Formula & Symmetry & Method & Reflectance at 450 nm [%] & Reflectance at 550 nm [%] & Reflectance at 633 nm [%] & Reflectance at 650 nm [%] \\
\hline
Mg$_{14}$ZnSn & Amm2, no. 38 & r2SCAN & 89 & 88 & 88 & 88 \\
FePdAu2 & P4/mmm & r2SCAN & 61 & 59 & 61 & 61 \\
Pt2Ag5 & C2/m & r2SCAN & 53 & 59 & 62 & 63 \\
Sc$_{6}$As$_{3}$P$_{2}$Te & C2/m, no. 12 & r2SCAN & 40 & 40 & 39 & 39 \\